First-principles data

Compound  Symmetry  Method  Average volume per atom [Å3/atom]
bismuth titanium osmium oxide BiTiOsO6  P1, No. 1  HSE06  14.9
ordered In0.5Al1.5O3  C2/c, No. 15  r2SCAN  10.5
V5Mn2Zn3 intermetallic  C2/m, No. 12  r2SCAN  13.9
yttrium iron cobalt boride Y4Fe3CoB4  Pmm2, No. 25  r2SCAN  15.2
PmScSiO5  C2/c, No. 15  r2SCAN  13.3
barium copper tantalum telluride Ba2CuTaTe5  P-1, No. 2  r2SCAN  34.8
Ti2Nb3Fe10Sn5 intermetallic  Imm2, No. 44  r2SCAN  15.4
Sr3LaFe4Zn4As8  P4mm, No. 99  r2SCAN  20.5
Rh2FeAl intermetallic  P4/mmm, No. 123  r2SCAN  13.2
NiHf2O5  C2/m  r2SCAN+U  11.9
CoZn2In intermetallic  P-421m, No. 113  r2SCAN  16.9
BaCr2SnS5  P-1  r2SCAN  24.5
InSnSiSb  Pc  r2SCAN+rVV10  31.2
Mn3WN4  Pmn21  r2SCAN  12.7
Ta3Ni9Al4  Pm-3m  r2SCAN  12.7
Rh5AuC4  P21/m  r2SCAN  12.6
LaWO5  P-1  r2SCAN+rVV10  12.9
Sc4PdPt  Pmc21  r2SCAN  20.4
YAl3O6  Pmc21  r2SCAN  9.4
V3In2Sn5 intermetallic  C2/m, No. 12  r2SCAN  22.2
barium zinc tungsten telluride BaZnW2Te6  P-1, No. 2  r2SCAN  31.9
vanadium molybdenum fluoride VMoF8  P-1, No. 2  r2SCAN+U+rVV10  13.8
CuF3 (copper(III) fluoride)  R-3c, No. 167  r2SCAN+U+rVV10  10.6
SiP2N4S  P21, No. 4  r2SCAN+rVV10  12.8